Computed values

compound	symmetry	theory	result
orthorhombic ZrTi2Co	#63	r²SCAN	density ρ 6.06 g/cm³; decomposition energy (negative if stable) 65 meV/atom; energy of cohesion 5.09 eV atom⁻¹; N(EF) 1.22 per eV per atom
monoclinic GeNbSbO5	#4	r2SCAN+rVV10	density ρ 5.53 g/cm³; decomposition energy (negative if stable) 103 meV/atom; energy of cohesion 5.54 eV atom⁻¹
trigonal BiGeSbO6	#149	r²SCAN	density ρ 7.23 g/cm³; decomposition energy (negative if stable) 4 meV/atom; energy of cohesion 4.47 eV atom⁻¹
Mn2IrGe	P4/mmm	r²SCAN	density ρ 11.06 g/cm³; decomposition energy (negative if stable) 17 meV/atom; energy of cohesion 4.71 eV atom⁻¹; N(EF) 0.36 per eV per atom
cubic LaRhB	#198	r²SCAN	density ρ 7.84 g/cm³; decomposition energy (negative if stable) 197 meV/atom; energy of cohesion 5.74 eV atom⁻¹; N(EF) 0.85 per eV per atom
rhombohedral Ga7B3	#148	r²SCAN	density ρ 5.31 g/cm³; decomposition energy (negative if stable) 55 meV/atom; energy of cohesion 3.79 eV atom⁻¹; N(EF) 0.16 per eV per atom
triclinic In4As2S3	#1	r2SCAN+rVV10	density ρ 4.85 g/cm³; decomposition energy (negative if stable) 37 meV/atom; energy of cohesion 3.43 eV atom⁻¹
rhombohedral GaGeBi2	#166	r2SCAN+rVV10	density ρ 7.66 g/cm³; decomposition energy (negative if stable) 100 meV/atom; energy of cohesion 2.95 eV atom⁻¹; N(EF) 0.21 per eV per atom